Calculations on the Σ25 (534)[11-2] symmetric tilt grain boundary in CsCl-type IrAl with RPBE (remark: not checked against measurements) yield a work of separation (W_sep) of 2.80 J/m^2.

Calculations on the Σ3 (110)/(114)[1-10] asymmetric tilt grain boundary in L12 Al3Sc with r2SCAN (remark: not checked against measurements; a lower structure may exist) yield a work of separation (W_sep) of 2.47 J/m^2.

Calculations on the Σ35 (513)[11-2] symmetric tilt grain boundary in bcc Ta with r2SCAN (remark: not checked against measurements; may depend on the cell's size) yield a work of separation (W_sep) of 4.07 J/m^2.

With r2SCAN, we obtain for the Σ3 (112)[1-10] symmetric tilt grain boundary in bcc Mo (remark: not checked against measurements) a work of separation (W_sep) of 5.64 J/m^2.

With r2SCAN, we obtain for CsCl-type RuSi(110) with 6.7 O/nm² at its interface with another CsCl-type RuSi(110) (stacking from bottom to top, close-packed rows parallel) (remark: this method missed its lab check; an idealized interface; the parted faces rebuild; a lower structure may exist) a smallest work of separation among the possible fracture planes of 2.15 J/m^2.

Calculations on fcc-Cu(001)/Cl/fcc-Cu(001) with an interfacial Cl areal density of 7 nm⁻² (stacking from bottom to top, close-packed rows parallel) with r2SCAN (remark: this method missed its lab check; an idealized interface) yield a smallest work of separation among the possible fracture planes of 0.45 J/m^2.

Calculations on two hcp ruthenium(0001) electrodes joined by 3.5 fluorine atoms per square nanometre (stacking from bottom to top, close-packed rows parallel) with r2SCAN (remark: this method missed its lab check; an idealized interface; the parted faces rebuild) yield a smallest work of separation among the possible fracture planes of 3.69 J/m^2.

Calculations on the Σ3 (11-1)/(-1-15)[1-10] asymmetric tilt grain boundary in fluorite NiSi2 with PBEsol (remark: not checked against measurements; the cut leaves faces that lie above the crystal's plain ones) yield a work of separation (W_sep) of 2.61 J/m^2.